{"compound": "CoCuAl", "space_group": "P3m1", "method": "EAM (force field)", "remark": "doubtful: it relaxed to a cell whose proportions differ from the given one's by over 8%", "C44 [GPa]": 25.61, "Poisson's ratio (Hill)": 0.338, "aggregate compressional wave velocity V_P [km s⁻¹]": 4.414, "transverse acoustic velocity v_T in polycrystalline form [km s⁻¹]": 2.186, "Θ_D (elastic) [K]": 309.8}
{"compound": "MoVC", "space_group": "P3m1", "system": "-0.5% (11-20) biaxial strain", "method": "PBE", "lattice constant a [Å]": 2.973, "lattice parameter c [Å]": 4.553, "density [g/cm^3]": 7.541, "⟨d_NN⟩ [Å]": 2.048, "shortest V nearest-neighbour distance [Å]": 2.019, "largest V–ligand distance in the first coordination shell [Å]": 2.027}
{"compound": "CdZn3S2Te2", "space_group": "Cmm2", "system": "-1% biaxial strain in the (010) plane", "method": "HSE06@PBE", "theoretical band gap E_g [eV]": 1.46}
{"compound": "PbScPBr2", "space_group": "P-6m2", "system": "4.5 GPa", "method": "LDA", "average volume per atom [A^3/atom]": 29.0}
{"compound": "NiPdPt2Fe2", "space_group": "Cm", "system": "+1.2% axial strain in the [100] direction", "method": "LDA", "electronic density of states near the Fermi level (within about 0.2 eV) [states/eV per atom]": 0.970, "DOS spin polarization near E_F [%]": -41.99, "maximum site-projected spin moment [Bohr magnetons]": 2.782, "strain energy [meV atom⁻¹]": 1.307, "σ (uniaxial, tension positive) [GPa]": 2.818}
{"compound": "ZrHfAl4C5", "space_group": "R3m", "system": "-0.75% axial strain in the [11-20] direction", "method": "PBE", "lattice parameter c [Å]": 41.10, "density [g/cm^3]": 5.517, "⟨d_NN⟩ [Å]": 2.088, "shortest C nearest-neighbour distance [Å]": 1.949, "largest C–ligand distance in the first coordination shell [Å]": 2.389, "mean transverse strain ε_trans [%]": 0.166}
{"compound": "ordered W0.75Mo0.25Si2", "space_group": "P2/m", "system": "+3% (010) biaxial strain", "method": "PBEsol", "electronic density of states near the Fermi level (within about 0.4 eV) [states/eV per atom]": 0.164, "strain energy [meV atom⁻¹]": 39.48, "mean biaxial stress (tension positive) [GPa]": 14.70}
{"compound": "TlInPt", "space_group": "F-43m", "system": "in the unit cell of PtInAl", "method": "PBEsol", "lowest zone-center optical phonon frequency (negative if imaginary) [cm⁻¹]": 151.1}
{"compound": "ordered Si0.5Ge0.125Sn0.375", "space_group": "Cm", "system": "-1.2% (001) biaxial strain", "method": "PBE", "lattice constant a [Å]": 8.317, "unit-cell parameter b [Å]": 8.247, "lattice parameter c [Å]": 6.028, "density [g/cm^3]": 4.346, "⟨d_NN⟩ [Å]": 2.493, "shortest Ge nearest-neighbour distance [Å]": 2.470}
{"compound": "Ge3Hf3N8", "space_group": "P-6", "method": "PBE", "average volume per atom [A^3/atom]": 14.9}
{"compound": "Sn2Ga2Pd3", "space_group": "Cm", "system": "in the unit cell of Ni3Ga2Sn2", "method": "PBE", "⟨d_NN⟩ [Å]": 2.521, "mean distance between the Pd site and its first-shell neighbors [Å]": 2.622}
{"compound": "Ni2AsSb", "space_group": "P-6m2", "system": "-1.5% uniaxial strain along [11-20]", "method": "r2SCAN", "average volume per atom [A^3/atom]": 15.6}
{"compound": "Si2GeO6", "space_group": "C222", "system": "+3% biaxial strain parallel to (001), zero out-of-plane strain", "method": "PBEsol", "remark": "doubtful", "hole conductivity effective mass (directional harmonic mean) [m_e]": 2.759}
{"compound": "MoSSe", "space_group": "P-6m2", "system": "-2.25% biaxial strain parallel to (0001), zero out-of-plane strain", "method": "GFN1-xTB (tight binding)", "remark": "doubtful: it relaxed to a cell whose proportions differ from the given one's by over 8%", "conduction-band effective mass [m_e]": 0.87}
{"compound": "RbCs5Cl6", "space_group": "P-3m1", "method": "PBEsol", "heat of formation [eV/atom]": -2.02}
{"compound": "wurtzite MgTe", "space_group": "P63mc", "system": "+2% biaxial strain in the (0001) plane", "method": "PBE", "remark": "without LO-TO splitting", "highest phonon wavenumber at q = 0 (without LO–TO splitting) [cm⁻¹]": 245}